Calculated properties

Within r2SCAN+rVV10//rev-vdW-DF2, the reaction TiF4* + Si* → TiF3* + SiF* on Si-terminated C49-TiSi2(021) (axes a < c < b) (remark: this method puts whole depositions too far uphill; the surface itself rearranges) is found to have a reaction energy (each species adsorbed separately) of -1.41 eV.
The reaction Mo(cht)(CO)3 → Mo(cht)(CO)2* + CO (Mo(cht)(CO)3 = tricarbonyl(cycloheptatriene)molybdenum) on TiN(111) surface with a full O monolayer at bulk-continuation N sites, one in three O present as O-H (A = 0.93 nm² per cell) was studied in rev-vdW-DF2//r2SCAN+rVV10 (remark: not checked against measurements), where its reaction energy (from the separated reactants to the adsorbed products) equals 0.52 eV, its reaction energy (from the separated reactants to the separated products) equals 0.81 eV and its desorption energy of the gaseous product equals 0.29 eV.
Within rev-vdW-DF2, the reaction (CH3)2NNH2* + O* → CH3N(CH2)NH2* + OH* on W(110) (remark: not checked against measurements) is found to have a reaction energy (each species adsorbed separately) of 0.41 eV.
SiCl3OC(CH3)(CHC(CH3)(O))* → SiCl2OC(CH3)(CHC(CH3)(O))* + Cl* on the Si-terminated PtSi(011) surface (b < a < c) was studied in RPBE//rev-vdW-DF2 (remark: not checked against measurements; a lower, chelated state may have been missed), where its reaction energy (each species adsorbed separately) equals -1.13 eV.
the reaction Mo((CH3)3CNH)((CH3)3CN)(NH)* + H* → Mo((CH3)3CN)(NH)* + (CH3)3CNH2* on Mo/N-terminated β-Mo2N(001) was studied in r2SCAN+rVV10//rev-vdW-DF2 (remark: this method puts whole depositions too far uphill; the program warned about an electronic state), where its reaction energy (each species adsorbed separately) equals 0.19 eV.
N2H4* decomposition to 2 NH2* on the (0001) surface of ruthenium already carrying 1.3 cyclopentadienyl (Cp) groups per square nanometer (in-plane cell area 1.59 nm²) was studied in rev-vdW-DF2 (remark: not checked against measurements), where its reaction energy (each species adsorbed separately) equals -1.85 eV.
BO* → B* + O* on Si-terminated CoSi2(111) was studied in rev-vdW-DF2 (remark: not checked against measurements), where its reaction energy (each species adsorbed separately) equals 1.57 eV.
Within optB88-vdW//rev-vdW-DF2, the reaction NH3* → NH2* + H* on Mo(110) precovered with 10.7 O per nm² (1.12 nm² cell) (remark: not checked against measurements; the layer rearranges into a lower form than its reference; the layer has a lower arrangement that the search missed) is found to have a reaction energy (each species adsorbed separately) of -0.22 eV.
The reaction Al-O + H2 → Al-H + H-O of one molecule with one Al-O bond in Al2O3 (amorphous) (lowest value found among bonds of this type) was studied in r2SCAN+rVV10 (remark: this method missed its lab check on reaction energies; a learned potential made the glass; the search is unsure in glasses with a metal; includes a lasting rearrangement of the glass), where its reaction energy (from the free gas and the empty glass, negative if favourable) equals 0.41 eV.
Within rev-vdW-DF2, Al(CH3)2Cl(ads) → Al(CH3)2(ads) + Cl(ads) on CoAl(110) with mixed Al/Co termination (remark: this method puts whole depositions too far uphill) is found to have a reaction energy (each species adsorbed separately) of -0.20 eV.
Within RPBE//rev-vdW-DF2, the reaction HCl* + O* → OH* + Cl* on Si-terminated tetragonal WSi2(112) (remark: not checked against measurements; the surface itself rearranges) is found to have a reaction energy (each species adsorbed separately) of -1.90 eV.
Within RPBE//rev-vdW-DF2, loss of one F atom from adsorbed AlCl3F to the surface, forming AlCl3* and F*, on Al-terminated Al3Ti(110) (remark: this method puts whole depositions too far uphill) is found to have a reaction energy (each species adsorbed separately) of -0.15 eV.